r2SCAN run on quartz (silica) (P3221, No. 154), Ge_Si-Al_Si pair, net charge -1 e (remark: such values missed their lab check) finished: O 1s EB(defective) − EB(pristine) in the initial-state picture for an atom 0.7 Å from the defect centre = -1.77 eV, O 1s EB(defective) − EB(pristine) in the initial-state picture for an atom 2.3 Å from the defect centre = -2.10 eV, O 1s EB(defective) − EB(pristine) in the initial-state picture for an atom 2.4 Å from the defect centre = -0.77 eV, O 1s EB(defective) − EB(pristine) in the initial-state picture for an atom 2.7 Å from the defect centre = -2.16 eV, O 1s EB(defective) − EB(pristine) in the initial-state picture for an atom 2.8 Å from the defect centre = -0.74 eV, O 1s EB(defective) − EB(pristine) in the initial-state picture for an atom 2.9 Å from the defect centre = -2.13 eV